## ScHfAs2 [R-3m]
r2SCAN meta-GGA results
permittivity at 633 nm (ε1): 6.5
permittivity at 633 nm (ε2): 8.7

## ZrNiAs [P-6m2]
r2SCAN meta-GGA results
permittivity at 633 nm (ε1): 6.9
permittivity at 633 nm (ε2): 16

## Ni5Zn2GaB2 [P4/mbm]
r2SCAN meta-GGA results
permittivity at 633 nm (ε1): -5.5
permittivity at 633 nm (ε2): 14

## WPt12Cu3 [P4/mmm]
r2SCAN meta-GGA results
permittivity at 633 nm (ε1): -16
permittivity at 633 nm (ε2): 25

## Ag2Zn3 [C2/m]
r2SCAN meta-GGA results
permittivity at 633 nm (ε1): -14
permittivity at 633 nm (ε2): 17

## Y3Cu2Zn [P4/mmm]
r2SCAN meta-GGA results
permittivity at 633 nm (ε1): -0.80
permittivity at 633 nm (ε2): 9.9

## Sc3Hf2N4 [C2/m]
r2SCAN meta-GGA results
permittivity at 633 nm (ε1): 1.8
permittivity at 633 nm (ε2): 15

## Pt2AlSn4 [R-3m]
r2SCAN meta-GGA results
permittivity at 633 nm (ε1): 0.87
permittivity at 633 nm (ε2): 31

## LaMgIn2Al [I-4m2]
r2SCAN meta-GGA results
permittivity at 633 nm (ε1): 1.6
permittivity at 633 nm (ε2): 27

## MgAu2Al [P4/mmm]
r2SCAN meta-GGA results
permittivity at 633 nm (ε1): -34
permittivity at 633 nm (ε2): 22

## Zr3Pd2CuZn3 [P-62m]
r2SCAN meta-GGA results
permittivity at 633 nm (ε1): -4.0
permittivity at 633 nm (ε2): 26

## Mo4Rh5Zn [P4/mmm]
r2SCAN meta-GGA results
permittivity at 633 nm (ε1): -3.0
permittivity at 633 nm (ε2): 41

## Sc4Zn3Ge [R-3m]
r2SCAN meta-GGA results
permittivity at 633 nm (ε1): 1.4
permittivity at 633 nm (ε2): 20

## UCuAsN [P4/nmm]
r2SCAN meta-GGA results
permittivity at 633 nm (ε1): 2.7
permittivity at 633 nm (ε2): 25

## NbRu6Al5 [Cmmm]
r2SCAN meta-GGA results
permittivity at 633 nm (ε1): 6.8
permittivity at 633 nm (ε2): 9.0

## HfNi2B2 [I4/mmm]
r2SCAN meta-GGA results
permittivity at 633 nm (ε1): -6.0
permittivity at 633 nm (ε2): 17